Computed values

Bi1 O3 Sm1 (space group #12); r2SCAN shifted to the HSE06 gap; RI (long-wavelength limit): 2.25; clamped-ion dielectric permittivity ε(∞): 5.04; n at 589 nm: 2.33; long-wavelength Δn: 0.058; birefringence Δn at 589 nm: 0.069; Abbe number Vd: 21